Within HSE06, a Si dangling bond (backed by three N) with B in place of the Si near the interface of SiO2 on Si3N4 (6.8 Å into the amorphous Si3N4 from interface 1) (remark: one site in one model; a metastable level; this method missed its lab check) is found to have an ε(0/-1) − E_VBM, a-Si₃N₄ of 3.44 eV and an ε(-1/-2) − E_VBM, a-Si₃N₄ of 2.61 eV.